Calculated properties

fluorinated m-HfO$_{2}$(001) with 7.6 bridging F/nm², surface O atom (bonded to 2 Hf, and to B of the adsorbate; 0.1 Å below the adsorbate-free surface's top heavy atom) beside intact adsorbed BCl3, coverage 0.95 per nm² by r2SCAN on r2SCAN+rVV10 geometries (remark: one of several forms of this termination; the surface is metastable, as it has a lower form; partly dissociated, with a bond stretched by over 18%) => ground-state Bader charge of O -1.44 e, Bader charge on core-ionised O, counting the hole's positive charge -0.87 e